amorphous InGaZnO4 (cooled at 270 K/ps), O atom (bonded to 1 In, 1 Ga and 2 Zn; 3.03 Å from the defect) at an O vacancy (charge +2; the missing O was bonded to 1 In and 3 Zn; nearest metals Zn at 1.9 Å, Zn at 2.1 Å, In at 2.6 Å, Zn at 2.9 Å and Ga at 3.3 Å)
functional: LAK on r²SCAN geometries
remark: such values missed their lab check; a learned potential made the glass; includes a lasting rearrangement of the glass
¹⁷O quadrupole coupling constant (C_Q): -2.64 MHz

amorphous InGaZnO_x (In/Ga/Zn molar ratio 3/2/1), O atom (bonded to 3 In at 2.07 to 2.13 Å), quenched structure 2, no defects
functional: r²SCAN with semicore states
remark: such values missed their lab check; a learned potential made the glass
¹⁷O quadrupole coupling constant (C_Q): 6.14 MHz